DFT results

Task: estimate the TPSS result for C1 Ge3 Pb1 Si3 [Amm2, orthorhombic] (biaxially strained by +0.75% in the (010) plane).
Answer: density of states within about 0.2 eV of the Fermi level 0.264 states/eV per atom

Task: estimate the AM05 result for S1 Se1 Ti2 [Imma, orthorhombic] (using the Zr2SeS cell parameters) (remark: doubtful).
Answer: density of states within about 0.2 eV of the Fermi level 1.022 states/eV per atom

Task: estimate the PBEsol result for Pt3 V2 [I4/mmm, tetragonal].
Answer: density of states within about 0.2 eV of the Fermi level 0.671 states/eV per atom, shear modulus (Hill average) 137.3 GPa, Young's modulus (Hill average) 352.1 GPa, elastic constant C11 555.3 GPa, elastic constant C12 90.13 GPa and elastic constant C13 173.2 GPa

Q: What does r²SCAN give for Nb2BC [Amm2]?
A: The density of states within about 0.2 eV of the Fermi level is 0.369 states/eV per atom and the mean Fermi velocity is 6.392 10⁵ m/s.